First-principles data

* amorphous TiSi2O6, reaction Si-O + NH3 → Si-NH2 + H-O of one molecule with one Si-O bond, at one 1.61 Å bond picked for a low product, with the attacked Si bonded to 4 O, and the leaving O to 1 Si and 1 Ti at an angle of 159° to the bond: transition-state theory on r2SCAN+rVV10 (remark: not checked against measurements; a learned potential made the glass; other bonds change too; may be several orders of magnitude too high; the search is unsure in glasses with a metal; the highest of 3 saddles; rough, as the saddle's unstable mode wasn't resolved; no tunnelling or back reaction) base-10 logarithm of the unimolecular rate constant in s⁻¹ for reaction of the pre-reactive complex at 25 °C 3.5
* a-ZnSnO$_{3}$, reaction Sn-O + H2 → Sn-H + H-O of one molecule with one Sn-O bond, at one 1.96 Å bond chosen for a low-lying TS, where the attacked Sn has 5 O neighbors and the leaving O has 2 Zn and 1 Sn, at 104° and 124° to the bond: transition-state theory on r2SCAN+rVV10 (remark: not checked against measurements; a learned potential made the glass; the search is unsure in glasses with a metal; reducing the cations instead may be far more favourable; the attacked bond doesn't fully break; a higher saddle may lie on the way; no tunnelling or back reaction) base-10 logarithm of the unimolecular rate constant in s⁻¹ for reaction of the pre-reactive complex at 400 °C 10.3, base-10 logarithm of the unimolecular rate constant in s⁻¹ for reaction of the pre-reactive complex at 900 °C 11.4